First-principles data

Within DFT-r2SCAN, Ni6Y2Ge3 [P-62m, no. 189] is found to have a formation energy per atom of -0.50 eV atom⁻¹. Within r²SCAN+U, Cr4Y3LaO12 [Pm, no. 6] is found to have a formation energy per atom of -3.21 eV atom⁻¹. Within DFT-r2SCAN, Sn3FeBa [I4mm, no. 107] is found to have a formation energy per atom of -0.26 eV atom⁻¹. Th3Ge2 [P4/mbm] was studied in DFT-r2SCAN, where its formation energy per atom equals -0.75 eV atom⁻¹. Within DFT-r2SCAN, GdTlCs2F6 [Fm-3m, no. 225] is found to have a formation energy per atom of -3.29 eV atom⁻¹. Ba2Au4InBi3 [P-4m2] was studied in r²SCAN+rVV10, where its formation energy per atom equals -0.57 eV atom⁻¹. Ac3CoMn2O9 [P-3m1] was studied in r²SCAN+U, where its formation energy per atom equals -2.89 eV atom⁻¹. SnNi4 [Imma, no. 74] was studied in DFT-r2SCAN, where its formation energy per atom equals -0.04 eV atom⁻¹.